Within r2SCAN+rVV10, a free-standing wurtzite (P6_3mc) AlN(112̄0) slab with 10 cation layers (surface loading of 4 H₂O for every 27 Å² of each face) (remark: not checked against measurements) is found to have a ΔE vs. bulk WZ (P63mc) + free H₂O at 0 K of -396.0 meV per cation.